Computed values

[TASK on r2SCAN geometries] P6_3mc GaN with a substitutional Be_Ga concentration of 9.2×10²⁰ cm⁻³ (2.08% of Ga sites), periodic neutral impurities, r2SCAN lattice of the undoped host, spin-orbit coupling neglected (remark: not checked against measurements): impurity scattering potential for holes (rms matrix element times cell volume) at q = 0.61 Å⁻¹ and 0.17 eV from the valence band edge = 28 eV Å³
[TASK on r2SCAN geometries] Si3Ge (P-4m2) with Al on 2.08% of the Si sites (7.5×10²⁰ cm⁻³), ordered alloy, periodic array of neutral dopants, site beside 2 Si and 2 Ge, at the undoped r2SCAN lattice, site symmetry mm2, no spin-orbit coupling (remark: not checked against measurements; another form is close in energy, and other methods may prefer it): impurity scattering potential for holes (rms matrix element times cell volume) at q = 0.57 Å⁻¹ and 0.32 eV from the valence band edge = 85 eV Å³
[TASK on r2SCAN geometries] GaAs (F-43m) with 6.25% of the Ga atoms replaced by Mg (1.4×10²¹ cm⁻³), periodic neutral impurities, r2SCAN lattice of the undoped host, spin-orbit coupling neglected (remark: not checked against measurements): impurity scattering potential for holes (rms matrix element times cell volume) at q = 0.78 Å⁻¹ and 0.29 eV from the valence band edge = 51 eV Å³
[LAK on r2SCAN+rVV10 geometries] 2H-WSe2:Nb (P63/mmc, [Nb] = 5.0×10²⁰ cm⁻³, 3.12% of W sites), neutral dopants periodically arranged in the layered bulk, cell fixed to the undoped r2SCAN+rVV10 one, spin-orbit interaction omitted (remark: not checked against measurements): impurity scattering potential for holes (rms matrix element times cell volume) at q = 0.95 Å⁻¹ and 0.27 eV from the valence band edge = 32 eV Å³
[TASK on r2SCAN geometries] Ge (Fd-3m) doped with 1.85 at.% substitutional Ga (8.1×10²⁰ cm⁻³), periodic dopants in the neutral charge state, undoped r2SCAN lattice vectors, spin-orbit effects omitted, bottom of the conduction band taken at L (remark: not checked against measurements): impurity scattering potential for holes (rms matrix element times cell volume) at q = 0.64 Å⁻¹ and 0.47 eV from the valence band edge = 22 eV Å³
[r2SCAN on r2SCAN+rVV10 geometries] 2H-MoS2:Nb (P63/mmc, [Nb] = 7.7×10²⁰ cm⁻³, 4.17% of Mo sites), neutral dopants periodically arranged in the layered bulk, cell fixed to the undoped r2SCAN+rVV10 one, spin-orbit interaction omitted (remark: not checked against measurements): impurity scattering potential for holes (rms matrix element times cell volume) at q = 0.66 Å⁻¹ and 0.62 eV from the valence band edge = 81 eV Å³
[LAK on r2SCAN geometries] heavily indium-doped 3C-SiC (F-43m, doping concentration 1.8×10²¹ cm⁻³, 3.7% C-site substitution), periodic neutral impurities, r2SCAN lattice of the undoped host, spin-orbit coupling neglected (remark: not checked against measurements): impurity scattering potential for holes (rms matrix element times cell volume) at q = 0.83 Å⁻¹ and 0.26 eV from the valence band edge = 26 eV Å³
[r²SCAN] Al-doped 3C-SiC (F-43m, 7.6×10²⁰ cm⁻³, 1.56% of Si sites substituted), periodic neutral impurities, r2SCAN lattice of the undoped host, spin-orbit coupling neglected (remark: not checked against measurements): impurity scattering potential for holes (rms matrix element times cell volume) at q = 0.62 Å⁻¹ and 0.14 eV from the valence band edge = 20 eV Å³
[HSE06 on r2SCAN geometries] Ge-site-doped SiGe (F-43m) with 8.7×10²⁰ Ga atoms per cm³ (3.7% of that sublattice), ordered alloy, periodically repeated neutral dopants, lattice constants fixed at the undoped r2SCAN values, no SOC (remark: not checked against measurements): impurity scattering potential for holes (rms matrix element times cell volume) at q = 0.65 Å⁻¹ and 0.43 eV from the valence band edge = 42 eV Å³
[LAK on r2SCAN+rVV10 geometries] 2H-WSe2:P (P63/mmc, [P] = 5.0×10²⁰ cm⁻³, 1.56% of Se sites), neutral dopants periodically arranged in the layered bulk, cell fixed to the undoped r2SCAN+rVV10 one, spin-orbit interaction omitted (remark: not checked against measurements): impurity scattering potential for holes (rms matrix element times cell volume) at q = 0.95 Å⁻¹ and 0.27 eV from the valence band edge = 4 eV Å³
[HSE06 on r2SCAN geometries] InAs (F-43m) with 6.25% of the As atoms replaced by C (1.1×10²¹ cm⁻³), periodically arranged neutral impurities, cell dimensions from r2SCAN+rVV10 for the undoped crystal, no spin-orbit interaction (remark: not checked against measurements): impurity scattering potential for holes (rms matrix element times cell volume) at q = 0.73 Å⁻¹ and 0.26 eV from the valence band edge = 29 eV Å³
[HSE06 on r2SCAN geometries] Si3Ge:B (P-4m2, 4.17% of Si sites, [B] = 1.5×10²¹ cm⁻³), ordered alloy, periodic array of neutral dopants, site beside 4 Si, at the undoped r2SCAN lattice, site symmetry -42m, no spin-orbit coupling (remark: not checked against measurements; another form is close in energy, and other methods may prefer it): impurity scattering potential for holes (rms matrix element times cell volume) at q = 0.81 Å⁻¹ and 0.34 eV from the valence band edge = 5 eV Å³
[r²SCAN] heavily boron-doped 3C-SiC (F-43m, doping concentration 3.0×10²¹ cm⁻³, 6.25% Si-site substitution), periodic neutral impurities, r2SCAN lattice of the undoped host, spin-orbit coupling neglected (remark: not checked against measurements): impurity scattering potential for holes (rms matrix element times cell volume) at q = 1.02 Å⁻¹ and 0.17 eV from the valence band edge = 31 eV Å³
[HSE06 on r2SCAN geometries] Si3Ge:Ga (P-4m2, [Ga] = 7.5×10²⁰ cm⁻³, 6.25% of Ge sites), ordered alloy, periodically repeated neutral dopants, lattice constants fixed at the undoped r2SCAN values, no SOC (remark: not checked against measurements): impurity scattering potential for holes (rms matrix element times cell volume) at q = 0.57 Å⁻¹ and 0.32 eV from the valence band edge = 77 eV Å³
[r²SCAN] heavily In-doped 4H-SiC (P6_3mc) with 2.08% substitution on the C sublattice (1.0×10²¹ cm⁻³), neutral dopant in a periodic supercell, hexagonal site with 4 Si neighbors, undoped r2SCAN lattice parameters, 3m site symmetry, without SOC (remark: not checked against measurements; another form is close in energy, and other methods may prefer it): impurity scattering potential for holes (rms matrix element times cell volume) at q = 0.68 Å⁻¹ and 0.26 eV from the valence band edge = 45 eV Å³
[LAK on r2SCAN geometries] B-substituted 4H-SiC (P63mc, dopant concentration 7.6×10²⁰ cm⁻³, 1.56% of Si positions), neutral dopant in a periodic supercell, hexagonal site with 4 C neighbors, undoped r2SCAN lattice parameters, 3m site symmetry, without SOC (remark: not checked against measurements; another form is close in energy, and other methods may prefer it): impurity scattering potential for holes (rms matrix element times cell volume) at q = 0.59 Å⁻¹ and 0.14 eV from the valence band edge = 81 eV Å³
[LAK on r2SCAN geometries] As-site-doped InAs (F-43m) with 2.8×10²⁰ C atoms per cm³ (1.56% of that sublattice), periodically arranged neutral impurities, cell dimensions from r2SCAN+rVV10 for the undoped crystal, no spin-orbit interaction (remark: not checked against measurements): impurity scattering potential for holes (rms matrix element times cell volume) at q = 0.45 Å⁻¹ and 0.17 eV from the valence band edge = 13 eV Å³
[LAK on r2SCAN geometries] Ga-site-doped GaAs (F-43m) with 6.9×10²⁰ Mg atoms per cm³ (3.12% of that sublattice), periodic neutral impurities, r2SCAN lattice of the undoped host, spin-orbit coupling neglected (remark: not checked against measurements): impurity scattering potential for holes (rms matrix element times cell volume) at q = 0.55 Å⁻¹ and 0.27 eV from the valence band edge = 41 eV Å³
[TASK on r2SCAN+rVV10 geometries] 2H-WS2:As (P63/mmc, [As] = 3.7×10²⁰ cm⁻³, 1% of S sites), neutral dopants periodically arranged in the layered bulk, cell fixed to the undoped r2SCAN+rVV10 one, spin-orbit interaction omitted (remark: not checked against measurements): impurity scattering potential for holes (rms matrix element times cell volume) at q = 0.46 Å⁻¹ and 0.34 eV from the valence band edge = 97 eV Å³
[r²SCAN] GaN (P63mc) with Be on 6.25% of the Ga sites (2.7×10²¹ cm⁻³), periodic array of neutral dopants, at the undoped r2SCAN lattice, no spin-orbit coupling (remark: not checked against measurements): impurity scattering potential for holes (rms matrix element times cell volume) at q = 0.61 Å⁻¹ and 0.17 eV from the valence band edge = 20 eV Å³
[LAK on r2SCAN geometries] Si (Fd-3m) doped with 1.56 at.% substitutional Tl (7.7×10²⁰ cm⁻³), periodic neutral impurities, r2SCAN lattice of the undoped host, spin-orbit coupling neglected (remark: not checked against measurements): impurity scattering potential for holes (rms matrix element times cell volume) at q = 0.58 Å⁻¹ and 0.29 eV from the valence band edge = 160 eV Å³
[LAK on r2SCAN geometries] Si3Ge (P-4m2) with B on 6.25% of the Ge sites (7.5×10²⁰ cm⁻³), ordered alloy, periodic array of neutral dopants, at the undoped r2SCAN lattice, no spin-orbit coupling (remark: not checked against measurements): impurity scattering potential for holes (rms matrix element times cell volume) at q = 0.57 Å⁻¹ and 0.32 eV from the valence band edge = 37 eV Å³
[HSE06 on r2SCAN geometries] GaN (P63mc) with Mg on 2.08% of the Ga sites (9.2×10²⁰ cm⁻³), periodic array of neutral dopants, at the undoped r2SCAN lattice, no spin-orbit coupling (remark: not checked against measurements): impurity scattering potential for holes (rms matrix element times cell volume) at q = 0.61 Å⁻¹ and 0.17 eV from the valence band edge = 32 eV Å³
[r2SCAN on r2SCAN+rVV10 geometries] 2H-WSe2:V (P63/mmc, [V] = 3.2×10²⁰ cm⁻³, 2% of W sites), neutral dopants periodically arranged in the layered bulk, cell fixed to the undoped r2SCAN+rVV10 one, spin-orbit interaction omitted (remark: not checked against measurements): impurity scattering potential for holes (rms matrix element times cell volume) at q = 1.16 Å⁻¹ and 0.22 eV from the valence band edge = 24 eV Å³
[LAK on r2SCAN geometries] As-site-doped InAs (F-43m) with 5.6×10²⁰ Ge atoms per cm³ (3.12% of that sublattice), periodically arranged neutral impurities, cell dimensions from r2SCAN+rVV10 for the undoped crystal, no spin-orbit interaction (remark: not checked against measurements): impurity scattering potential for holes (rms matrix element times cell volume) at q = 0.52 Å⁻¹ and 0.24 eV from the valence band edge = 96 eV Å³
[r²SCAN] Ge (Fd-3m) substitutionally doped with 1.4×10²¹ cm⁻³ Al (3.12 at.%), periodic dopants in the neutral charge state, undoped r2SCAN lattice vectors, spin-orbit effects omitted, bottom of the conduction band taken at L (remark: not checked against measurements): impurity scattering potential for holes (rms matrix element times cell volume) at q = 0.78 Å⁻¹ and 0.40 eV from the valence band edge = 67 eV Å³
[HSE06 on r2SCAN geometries] 3C-SiC (F-43m) with Al on 6.25% of the Si sites (3.0×10²¹ cm⁻³), periodic array of neutral dopants, at the undoped r2SCAN lattice, no spin-orbit coupling (remark: not checked against measurements): impurity scattering potential for holes (rms matrix element times cell volume) at q = 1.02 Å⁻¹ and 0.17 eV from the valence band edge = 50 eV Å³
[r²SCAN] Si-site-doped SiGe (F-43m) with 2.2×10²⁰ Al atoms per cm³ (0.926% of that sublattice), ordered alloy, periodically repeated neutral dopants, lattice constants fixed at the undoped r2SCAN values, no SOC (remark: not checked against measurements): impurity scattering potential for holes (rms matrix element times cell volume) at q = 0.38 Å⁻¹ and 0.14 eV from the valence band edge = 87 eV Å³